Computed values

Calculations on a tetragonal MoTiC(1 0 0) slab (I-4m2) (thickness t = 4.2 Å) with GGA-PBEsol yield a surface energy of 2.3 J/m².

With GGA-PBE, we obtain for a rhombohedral Cd2SSe(11-20) slab (R-3m) (thickness t = 7.9 Å) a surface energy of 0.4 J/m².

Calculations on a tetragonal GaInAg2Se4(1 0 0) slab (I-4) (thickness t = 6.0 Å) with GGA-PBEsol yield a surface energy of 0.6 J/m².

With GGA-PBE, we obtain for an orthorhombic InAuPdPt(1 1 0) slab (Pmm2) (thickness t = 4.8 Å) a surface energy of 0.9 J/m².

With r2SCAN meta-GGA, we obtain for a rhombohedral Pb2GaHg2Pt(11-20) slab (R-3m) (thickness t = 4.7 Å) (remark: doubtful: it includes the strain energy of another functional's geometry) a surface energy of 0.4 J/m².

With GGA-PBE, we obtain for an orthorhombic SnBa2(0 1 0) slab (Pnma) (thickness t = 8.5 Å) a surface energy of 0.5 J/m².

Calculations on a L12 NiFe3(1 1 1) slab (thickness t = 8.0 Å) with WC (remark: doubtful: it includes the strain energy of another functional's geometry) yield a surface energy of 2.5 J/m².

As measured, Cr (bcc, Im-3m) has a mean surface energy of 2.32 J/m² (value for 0 K). With GGA-PBEsol, we obtain for a bcc Cr(1 1 1) slab (thickness t = 8.9 Å) a surface energy of 3.8 J/m².

With SevenNet-l3i5 (machine-learned potential), we obtain for a cubic SnTe(0 0 1) slab (thickness t = 15.7 Å) a surface energy of 0.2 J/m².

Calculations on an ilmenite-type TiZnO3(0001) slab (thickness t = 9.2 Å) with GGA-PBEsol yield a surface energy of 0.6 J/m².

Calculations on a monoclinic ZnMg5O6(1 0 0) slab (C2/m) (thickness t = 12.7 Å) with rigid-ion Morse (force field) yield a surface energy of 1.1 J/m².

With Stillinger-Weber (force field), we obtain for a 15R-ZnS(11-20) slab (R3m) (thickness t = 7.7 Å) a surface energy of 1.2 J/m².

With DFT-LDA, we obtain for a trigonal Hg3S2Te(11-20) slab (P3m1) (thickness t = 6.4 Å) a surface energy of 0.3 J/m².

With GGA-PBE, we obtain for a monoclinic ZrHfO4(0 1 0) slab (P2_1/m) (thickness t = 7.1 Å) (remark: doubtful: it includes the strain energy of another functional's geometry) a surface energy of 0.9 J/m².

Calculations on a WC-type NbN(11-20) slab (thickness t = 8.9 Å) with GGA-PBE yield a surface energy of 2.9 J/m².

With GGA-PBEsol, we obtain for an orthorhombic CrTa2Si6(0 0 1) slab (C222) (thickness t = 6.5 Å) (remark: doubtful) a surface energy of 2.5 J/m².

Experiment gives TiO2 (brookite, Pbca) a mean surface energy of 1 J/m² (calorimetry). Calculations on a (0 1 0)-oriented surface of brookite (TiO2) (thickness t = 9.2 Å) with Buckingham (force field) yield a surface energy of 2.2 J/m².

With RPBE, we obtain for a zinc-blende AlN(1 1 0) slab (thickness t = 6.2 Å) a surface energy of 2.0 J/m².

With GGA-PBE, we obtain for a tetragonal SnAuCu(0 0 1) slab (I4/mmm) (thickness t = 19.4 Å) a surface energy of 0.7 J/m².

With DFT-LDA, we obtain for a monoclinic Zn2Li3SbO6(0 1 0) slab (C2/m) (thickness t = 4.5 Å) a surface energy of 1.2 J/m².

With GGA-PBE, we obtain for an orthorhombic CoVSi(0 1 0) slab (Pnma) (thickness t = 7.1 Å) a surface energy of 3.0 J/m².

With MACE-MPA-0 (machine-learned potential), we obtain for a hexagonal FeCo(11-20) slab (P-6m2) (thickness t = 6.2 Å) a surface energy of 2.3 J/m².

With GGA-PBEsol, we obtain for the (010) surface of GaAlAs2 (Cm) (8.0 Å film) a surface energy of 0.7 J/m².

As measured, the (001) surface of NaCl (Fm-3m) has a surface energy of 0.3 J/m² ((001) face, extrapolated to 0 K, cleavage or contact angle). With vdW-DF-cx, we obtain for a rock-salt NaCl(0 0 1) slab (thickness t = 14.0 Å) a surface energy of 0.3 J/m².

With r2SCAN meta-GGA, we obtain for a rhombohedral TaSiC2(11-20) slab (R3m) (thickness t = 6.4 Å) (remark: doubtful: it includes the strain energy of another functional's geometry) a surface energy of 1.9 J/m².

Calculations on the (11-20) surface of InGaAsSb (P3m1) (8.7 Å film) with GGA-PBEsol (remark: doubtful: it includes the strain energy of another functional's geometry) yield a surface energy of 0.5 J/m².

Calculations on a rhombohedral AgCo(11-20) slab (R-3m) (thickness t = 4.0 Å) with GGA-PBE (remark: doubtful: it includes the strain energy of another functional's geometry) yield a surface energy of 1.4 J/m².

With r2SCAN meta-GGA, we obtain for a (1 0 0)-oriented surface of costibite (CoSbS) (thickness t = 3.6 Å) (remark: doubtful: it includes the strain energy of another functional's geometry) a surface energy of 0.9 J/m².

With GGA-PBE, we obtain for a B20 FeSi(0 0 1) slab (thickness t = 8.8 Å) (remark: doubtful: it includes the strain energy of another functional's geometry) a surface energy of 2.4 J/m².

With r2SCAN meta-GGA, we obtain for the (111) surface of antifluorite Na2S (Fm-3m) (7.5 Å film) a surface energy of 0.3 J/m².

Calculations on a half-Heusler SnPdZr(1 1 0) slab (thickness t = 4.5 Å) with GGA-PBEsol yield a surface energy of 1.7 J/m².

Calculations on a rutile SnO2(0 0 1) slab (thickness t = 4.9 Å) with rigid-ion Morse (force field) yield a surface energy of 2.7 J/m².